compound; system; theory; remark; result
low-density a-InGaZnO4 (ρ = 5.24 g/cm³); "Zn atom (bonded to 5 O; 2.62 Å from the defect) at interstitial H (charge -1; as a hydroxyl; nearest metals Zn at 2.6 Å, In at 2.7 Å, In at 2.7 Å, Ga at 3.0 Å and Ga at 3.3 Å)"; HSE06 on r2SCAN geometries; "such values missed their lab check; a learned potential made the glass; metals trap two of the electrons, and in HSE06 such forms are almost never as stable as charge +1; includes a lasting rearrangement of the glass"; ⁶⁷Zn C_Q -34.5 MHz
In-Ga-Zn oxide (amorphous, 1:1:4 metal atomic ratio); "Zn atom (bonded to 3 O and 1 H; to 4 O without the defect; 1.67 Å from the defect) at an O vacancy holding one H (charge -1; as H on metal; the missing O was bonded to 1 Ga and 2 Zn; nearest metals Zn at 1.6 Å, Zn at 1.7 Å, Zn at 2.1 Å, Zn at 2.2 Å and Zn at 3.3 Å)"; HSE06 on r2SCAN geometries; "such values missed their lab check; a learned potential made the glass; it may ionize in a larger cell; metals trap two of the electrons, and in HSE06 such forms are almost never as stable as charge +1; includes a lasting rearrangement of the glass"; ⁶⁷Zn C_Q 42.1 MHz
In-Ga-Zn oxide (amorphous, 1:1:2 metal atomic ratio); "Zn atom (bonded to 4 O; 3.23 Å from the defect) at an O vacancy holding one H (charge +1; as H on metal; the missing O was bonded to 1 In, 1 Ga and 1 Zn; nearest metals Ga at 1.6 Å, In at 2.1 Å, Zn at 2.4 Å, Zn at 3.2 Å and Zn at 3.3 Å)"; r²SCAN; "such values missed their lab check; a learned potential made the glass; the sign means little, as η is near 1"; "⁶⁷Zn C_Q 33.0 MHz; EFG asymmetry parameter η 0.92"